{"compound": "Nb₅CuB₂", "space_group": "I4/mcm, tetragonal", "method": "r²SCAN", "formation energy [eV per atom]": -0.36}
{"compound": "La₂Ni₉Sb", "space_group": "Cmmm, orthorhombic", "method": "r²SCAN", "formation energy [eV per atom]": -0.30}
{"compound": "Au₃In₂₀VSe₃₂", "space_group": "Cm, monoclinic", "method": "r2SCAN+rVV10", "formation energy [eV per atom]": -0.60}
{"compound": "Sr23Ca8InO32", "space_group": "P4/mmm", "method": "r2SCAN0", "formation energy [eV per atom]": -2.91}
{"compound": "Sr₃Ir", "space_group": "Cmcm, orthorhombic", "method": "vdW-DF-cx", "formation energy [eV per atom]": -0.15}
{"compound": "SrMg₂(PO₄)₂", "space_group": "P-3, trigonal", "method": "HSE06", "formation energy [eV per atom]": -2.84}
{"compound": "BiCuSe₂", "space_group": "Pnma, orthorhombic", "method": "r2SCAN+rVV10", "formation energy [eV per atom]": -0.30, "experiment": "BiCuSe2 (phase not stated): formation enthalpy = -105.9 kJ/mol, or -0.2744 eV/atom (298 K, EMF)"}
{"compound": "Be₁₆Si₁₅CAs₁₆P₁₆", "space_group": "P1, triclinic", "method": "r2SCANh", "formation energy [eV per atom]": -0.34}
{"compound": "Ag₁₂Zn₁₁In₁₂HfSe₃₆", "space_group": "P1, triclinic", "method": "r2SCAN+rVV10", "formation energy [eV per atom]": -0.58}
{"compound": "Cu2CdGeTe2S2", "space_group": "C2", "method": "r²SCAN", "formation energy [eV per atom]": -0.35}
{"compound": "Ba₂Ru₃O₁₀", "space_group": "C2/m, monoclinic", "method": "r²SCAN", "formation energy [eV per atom]": -1.70}
{"compound": "MgRu15C64O64", "space_group": "C2/m", "method": "r2SCAN+rVV10", "formation energy [eV per atom]": -0.68}
{"compound": "Dy₂CuGe₄O₁₂", "space_group": "P-1, triclinic", "method": "r²SCAN", "formation energy [eV per atom]": -2.29}
{"compound": "VMo₂O₆", "space_group": "P4₂/mnm, tetragonal", "method": "r2SCAN+U+rVV10", "formation energy [eV per atom]": -2.19}
{"compound": "MnFe₂Ge₃", "space_group": "Cmmm, orthorhombic", "method": "r²SCAN", "formation energy [eV per atom]": -0.04}
{"compound": "NbRh", "space_group": "P2/m", "method": "r²SCAN", "formation energy [eV per atom]": -0.43}
{"compound": "DyCr₆Ge₆", "space_group": "Amm2, orthorhombic", "method": "r²SCAN", "formation energy [eV per atom]": -0.20}
{"compound": "Pt15AgB16", "space_group": "Cm", "method": "r²SCAN", "formation energy [eV per atom]": -0.15}
{"compound": "La₂N", "space_group": "R-3m, rhombohedral", "method": "r2SCAN+D4", "formation energy [eV per atom]": -1.05}
{"compound": "Mg₃₂Rh₃₁BeSi₃₂", "space_group": "Cm, monoclinic", "system": "without spin polarization", "method": "r²SCAN", "formation energy [eV per atom]": -0.72}
{"compound": "HfVIr", "space_group": "Imma, orthorhombic", "method": "r²SCAN", "formation energy [eV per atom]": -0.79}
{"compound": "beta-magnesium silver antimonide", "space_group": "P4/nmm, tetragonal", "method": "r²SCAN", "formation energy [eV per atom]": -0.24}
{"compound": "Ge₃TeSe₂", "space_group": "P3m1, trigonal", "method": "vdW-DF3-opt2", "formation energy [eV per atom]": -0.20}
{"compound": "GaAlBi₂", "space_group": "I-42d, tetragonal", "method": "r2SCAN+rVV10", "formation energy [eV per atom]": 0.02}